First-principles data

r2SCAN+rVV10 gives Hf(OtBu)4 adsorbed on hydroxylated α-Al2O3(0001), with 15.3 bridging OH per nm² (coverage 0.73 × 10¹⁴ cm⁻², molecular state) a deformation energy of the surface of 0.01 eV, an E_def(adsorbate) of 0.03 eV, an interaction energy of the deformed adsorbate and surface of -1.11 eV and a non-local dispersion part of the adsorption energy of -0.81 eV.